Simulation summary

compound	system	theory	remark	net Sc deposition per ALD cycle at 100 °C [atoms/nm²]	net Sc deposition per ALD cycle at 200 °C [atoms/nm²]	net Sc deposition per ALD cycle at 300 °C [atoms/nm²]
thermal ALD of ScSi on Sc/Si-terminated ScSi(010) (axes c < a < b) from Sc(N(CH3)2)3, then SiHCl3, then H2	doses: 10 Pa for 2 s then 100 Pa for 10 s then 100 Pa for 10 s, with 5 s purges	a mean-field microkinetic model on RPBE//rev-vdW-DF2 (worse than guessing on published processes)	this model missed its lab check; the model has no silicide that is richer in Si; growth from the precursor alone may be false; the model has no sink for the precursor's carbon, so any that stays limits growth; some by-products' volatility is assumed; no growth of ScSi, with solid SiC favoured; that may be false, as this functional puts deposition too far uphill	0.00	0.00	0.00